* β-Ga2O3 (C2/m) with V on 4.17% of the Ga sites (1.6×10²¹ cm⁻³), periodic array of neutral dopants, site beside 6 O, at the undoped r2SCAN lattice, site symmetry m, no spin-orbit coupling: DFT (r2SCAN) (remark: not checked against measurements) calculated mean energy of the lowest majority-spin impurity band in the gap (above the valence band edge) 2.03 eV, calculated bottom of the lowest majority-spin impurity band in the gap (above the valence band edge) 2.01 eV, calculated top of the lowest majority-spin impurity band in the gap (above the valence band edge) 2.05 eV, filling of the lowest majority-spin impurity band in the gap 100 %, share on V of the lowest majority-spin impurity band in the gap 87 %, share on V's neighbors of the lowest majority-spin impurity band in the gap 7 %
* reaction Ir(MeCp)(cod)* → Ir(cod)* + (MeCp)* on Ir(100), cod: 1,5-cyclooctadiene: harmonic transition-state theory on RPBE//rev-vdW-DF2 (remark: the path may rise further; only an estimate, as no saddle converged) log10 of the forward rate constant in s⁻¹ (200 °C) 10.6, log10 of the forward rate constant in s⁻¹ (300 °C) 11.0, log10 of the forward rate constant in s⁻¹ (400 °C) 11.2, log10 of the backward rate constant in s⁻¹ (300 °C, per site at unit coverages) -18.1, log10 of the reaction probability per collision from the gas (300 °C) -8.0
* amorphous La2O3, reaction La-O + NH3 → La-NH2 + H-O of one molecule with one La-O bond, at one 2.36 Å bond picked as typical, with the attacked La bonded to 6 O, and the leaving O to 4 La at angles of 100°, 120° and 133° to the bond: r2SCAN+rVV10 (remark: barely checked against measurements; a learned potential made the glass; other bonds change too; probably about 0.2 eV too low, to judge by coupled cluster on molecules; the search is unsure in glasses with a metal; includes the molecule's move from another atom, where it may react more easily; the attacked bond doesn't fully break; a higher saddle may lie on the way) activation barrier (from the molecule's lowest state beside the bond) 0.76 eV
* monolayer of MoS2, one impact of a neutral 50 eV Ar atom, incident at 75° from the normal, on a line that passes 1.18 Å from S at the top and 0.63 Å from S at the top, slab at 0 K, depths below the host's highest atom, negative above it: r2SCAN molecular dynamics (remark: one trajectory, not a mean) gain in potential energy (at 0.8 fs) -0.02 eV, gain in potential energy (at 5 fs) 0.00 eV, gain in potential energy (at 9.2 fs) 0.02 eV, gain in potential energy (at 13.4 fs) 0.02 eV, gain in potential energy (at 17.6 fs) 0.03 eV, gain in potential energy (at 21.8 fs) 0.14 eV